hexagonal MgSrCu2 (P6_3/mmc, #194) was studied in SG4, where its formation energy equals -0.01 eV per atom.
orthorhombic Zn4STe3 (Amm2, #38) was studied in DFT (PBEsol), where its formation energy equals -0.45 eV per atom.
Within DFT (r2SCAN), orthorhombic La3SbAs2 (Immm, #71) is found to have a formation energy of -1.72 eV per atom.
Within hybrid DFT (HSE06), orthorhombic TiAl2 (Cmmm, #65) is found to have a formation energy of -0.48 eV per atom.
Within hybrid DFT (HSE06), orthorhombic PdPtSi2 (Pmn2_1, #31) (remark: doubtful: it includes the strain energy of another functional's geometry) is found to have a formation energy of -0.73 eV per atom.
rhombohedral Hf2Mn3Ir (R-3m, #166) was studied in SevenNet-0 (machine-learned potential) (remark: not the ground state; doubtful: it relaxed to a cell whose proportions differ from the given one's by over 8%), where its formation energy equals -0.40 eV per atom.
Within DFT (LDA), orthorhombic Ta6Cd3Ag (Amm2, #38) (remark: doubtful: it includes the strain energy of another functional's geometry) is found to have a formation energy of 0.16 eV per atom.
Sr3SSe2 (P-3m1) was studied in DFT (PBEsol), where its formation energy equals -2.12 eV per atom.
monoclinic lutetium orthosilicate (Lu2SiO5) (C2/c, #15) was studied in hybrid DFT (HSE06), where its formation energy equals -3.26 eV per atom.
tetragonal Ga4SnAs2Se (I-42m, #121) was studied in optB86b-vdW (remark: doubtful: it includes the strain energy of another functional's geometry), where its formation energy equals -0.25 eV per atom.
orthorhombic TaNbB4 (Pmma, #51) (2/2 SL) was studied in optB88-vdW (remark: doubtful: it includes the strain energy of another functional's geometry), where its formation energy equals -0.65 eV per atom.
Within PBEsol+D3(BJ), In5GaP5Sb (Pmm2) (remark: doubtful: it includes the strain energy of another functional's geometry) is found to have a formation energy of -0.11 eV per atom.
Lu3Se2SF3 (R32) was studied in r2SCAN+SOC, where its formation energy equals -3.08 eV per atom.
Within RPA@r2SCAN, trigonal SnCdS2 (P-3m1, #164) is found to have a formation energy of -0.56 eV per atom.
Within r2SCAN+D3(BJ)-ATM, orthorhombic Cs2PdF3Cl (Amm2, #38) is found to have a formation energy of -2.22 eV per atom.
Within DFT (r2SCAN), Na2LiAlH6 (Fm-3m) is found to have a formation energy of -0.30 eV per atom.
tetragonal BeCuAuSiSe4 (I-4, #82) was studied in hybrid DFT (HSE06), where its formation energy equals -0.40 eV per atom.
orthorhombic CdMnTe2 (Pmm2, #25) was studied in DFT (LDA) (remark: not the ground state; doubtful: it includes the strain energy of another functional's geometry), where its formation energy equals 0.11 eV per atom.
Within SevenNet-l3i5 (machine-learned potential), trigonal InGa3Sb2 (P-3m1, #164) is found to have a formation energy of 0.05 eV per atom.
Within PET-OMat-S (machine-learned potential), tetragonal Hf2ZrAgN (P4/mmm, #123) is found to have a formation energy of -0.77 eV per atom.
monoclinic Cu2SnO2 (C2/c, #15) was studied in DFT (PBEsol), where its formation energy equals -0.76 eV per atom.
monoclinic Tl2In3P3S3 (Pm, #6) was studied in PBEsol+D3(BJ) (remark: doubtful: it includes the strain energy of another functional's geometry), where its formation energy equals -0.17 eV per atom.
orthorhombic CuPtAl2 (Cmmm, #65) was studied in N12, where its formation energy equals -0.59 eV per atom.
Within r2SCAN+D3(BJ)-ATM, orthorhombic WRu2Cu (Pmmm, #47) is found to have a formation energy of 0.08 eV per atom.